Calculated properties

r2SCAN molecular dynamics predicts that the recoil ejection of HCl from the surface of rearranged form of bare monoclinic HfO2(001), then modified (added HCl: 8.5 per nm²) (HCl launched outward along the normal with 0.1816 eV, all its atoms at one velocity, no covalent anchoring, Cl topmost atom, cell area 1.06 nm², 0 K, one run) has a restoring force on HCl at 52.3 fs of 0.08 eV/Å and a restoring force on HCl at 110.8 fs of 0.06 eV/Å.